Simulation summary

Calculations on gaseous Zr(SiMe3)Cl3 (name: trichloro(trimethylsilyl)zirconium) with binary-encounter-Bethe (BEB) theory on Hartree-Fock orbitals with an ωB97M-V threshold (remark: not checked against measurements; Hartree-Fock's electronic state may differ from DFT's) yield a maximum total electron ionization cross section σ_max of 24.7 Å² and an electron energy at which the ionization cross section peaks of 71 eV. Calculations on gaseous Zr(iPr)4 with PBE0-D3(BJ) yield a Zr-L bond length (L bound through C) of 2.233 Å, a q_IAO of the central Zr of 1.42 e and a q_Bader(Zr), central atom of 2.14 e. With RPBE + harmonic transition-state theory on rescaled r²SCAN geometries and vibrations, we obtain for interstitial I diffusion in tungsten (Im-3m) (remark: not checked against measurements; the small cell strains the interstitial, raising its energy; the small cell strains the saddle, raising its energy; most of the impurity would be trapped at vacancies, so a measured diffusivity would be lower) a log₁₀ D (D in m²/s) at 100 °C of -12.9, a log₁₀ D (D in m²/s) at 400 °C of -10.4, a log₁₀ D (D in m²/s) at 800 °C of -9.3, a diffusion Ea (local Arrhenius slope, 400 °C) of 0.40 eV and a log₁₀ of the diffusivity prefactor in m²/s at 400 °C of -7.4. With PBE0-D3(BJ)//ωB97X-D3(BJ), we obtain for the gas-phase dissociative ionization e⁻ + TiCp(OMe)2 → Ti(OMe)2 + Cp⁺ + 2 e⁻ (remark: not checked against measurements) a thermochemical threshold Eth(0 K) of 12.22 eV.